Calculated properties

Calculations on TbMg4O(BO3)3 [Cm, #8] with PBE0 yield a volume of 10.2 A^3/atom.
Calculations on AgCuInGaTe4 [I-4, #82] with r2SCAN+rVV10 yield a volume of 30.0 A^3/atom.
Calculations on Tl4Au6Se5 [P-62c] with r2SCANh yield a volume of 28.2 A^3/atom.
Calculations on CdAl4P4Se [R3m, #160] with r²SCAN yield a volume of 21.8 A^3/atom.
With r²SCAN, we obtain for Nb7Fe6 μ phase a volume of 15.0 A^3/atom.
With r²SCAN, we obtain for BaZrTeO6 [P-31c, #163] a volume of 16.2 A^3/atom.
Calculations on C15 GdCo2 with r²SCAN yield a volume of 15.6 A^3/atom.
With r²SCAN, we obtain for BaSr(O2)2 [C2/m, #12] a volume of 15.6 A^3/atom.